PBEsol run on α-cristobalite SiO2(101) with a single-silanol density of 4.9 nm⁻², band of the skeletal bend at CH bonded to two C and Hf (the lower in wavenumber of 2 such; 2 modes per cell) at the reacting site before the step O-Hf(C5H5)(OH)2* + H2O → O-Hf(OH)3* + CpH (earlier: HfCp(NMe2)3 binds at O-H and loses NMe2 as HNMe2, then H2O replaces the grafted group's NMe2 with OH, releasing HNMe2 (twice)), 1.6 nm² cell (remark: such values missed their lab check in r2SCAN+rVV10) finished: harmonic vibrational frequency (intensity-weighted average) = 614 cm⁻¹